formula; space group; functional; result
Sc3Os2Si; Fd-3m; r2SCAN; "density 8.41 g/cm³; cohesive energy 6.07 eV/atom; states at Fermi level 0.942 per eV per atom"
NaBiTe2; R-3m; HSEsol; computed band gap 1.6 eV
TaNbCo4In2; P4/mmm; r2SCAN; "largest atomic moment 1.36 μB; magnetisation 0.00 T; size of the spin polarisation at Fermi level 0.0 %; lead of parallel spins over the best other order -14 meV per magnetic atom"
BaRhSbF; P4/nmm; r2SCAN; "density 6.88 g/cm³; cohesive energy 4.81 eV/atom; states at Fermi level 0.354 per eV per atom"